According to r2SCAN+rVV10, single Cs atom on suspended single-layer 1T-ZrS<sub>2</sub> with one V_S in the top face (remark: not checked against measurements) has a barrier to pass through the sheet from where it lands (from above) of 5.41 eV and a barrier to pass through the sheet from where it lands (from below) of 5.46 eV.

At the HSE06+rVV10 on r2SCAN+rVV10 geometries level, Cs adatom on free-standing 1L 1H-WS<sub>2</sub> with a WS6 nanopore (one W and all six S bonded to it absent) (remark: not checked against measurements; the empty opening is metastable; leaving the opening costs more) shows a barrier to pass through the sheet from where it lands of 1.70 eV.

According to r2SCAN+rVV10, a single Cs atom on free-standing monolayer 1H-MoS<sub>2</sub> doped with O at both S sites of one column (remark: not checked against measurements) has a barrier to pass through the sheet from where it lands of 12.63 eV.

According to RPBE-D3(0) on r2SCAN+rVV10 geometries, a defect-free freestanding 1H-WSe<sub>2</sub> monolayer with one Se atom on it (remark: r2SCAN+rVV10 missed the one such barrier measured; bonds of the sheet break open; new bonds form within the sheet; the atom probably desorbs more easily than it passes; the top is a crossing of two spin states, not a saddle; changing places with one of the sheet's atoms may be far easier; partly strain, at r2SCAN+rVV10's lattice constant) has a barrier to pass through the sheet from where it lands of 5.75 eV.

According to HSE06-D3(BJ) on r2SCAN+rVV10 geometries, one selenium atom on free-standing monolayer hexagonal BN with a four-atom pore made by removing one B and its three neighbours (remark: r2SCAN+rVV10 missed the one such barrier measured; bonds of the sheet break open; only between two bound sites, not for getting free; leaving the opening costs more; partly strain, at r2SCAN+rVV10's lattice constant) has a barrier to pass through the sheet from where it lands of 0.87 eV.

According to RPBE on r2SCAN+rVV10 geometries, one tin atom on an unsupported 1H-WSe<sub>2</sub> monolayer with two neighbouring columns of selenium removed (remark: not checked against measurements; leaving the opening costs more) has a barrier to pass through the sheet from where it lands of 1.80 eV and a barrier to pass through the sheet from its deepest site of 1.87 eV.

According to r2SCAN+rVV10, Cs adatom on freestanding h-BN monolayer with one missing hexagonal ring (six atoms) (remark: not checked against measurements; leaving the opening costs more) has a barrier to pass through the sheet from where it lands of 0.25 eV.

At the r2SCAN+rVV10 level, one Si atom on free-standing monolayer 1H-WS2 with one S vacancy in the upper face (remark: r2SCAN+rVV10 missed the one such barrier measured; bonds of the sheet break open; the atom probably desorbs more easily than it passes; assumes that the spin changes freely) shows a barrier to pass through the sheet from where it lands (from above) of 4.42 eV and a barrier to pass through the sheet from where it lands (from below) of 2.09 eV.

At the r2SCAN+rVV10 level, lone cadmium atom on a free-standing one-layer 1T-PtS<sub>2</sub> membrane with two S vacancies, one in each face and as near each other as possible (remark: not checked against measurements; the empty opening is metastable; assumes that the spin changes freely) shows a barrier to pass through the sheet from where it lands of 1.31 eV and a barrier to pass through the sheet from its deepest site of 1.38 eV.

At the r2SCAN+rVV10 level, one N atom on free-standing graphene with a divacancy rebuilt as three pentagons and three heptagons (remark: r2SCAN+rVV10 missed the one such barrier measured; bonds of the sheet break open; only between two bound sites, not for getting free; leaving the opening costs more) shows a barrier to pass through the sheet from where it lands of 0.16 eV.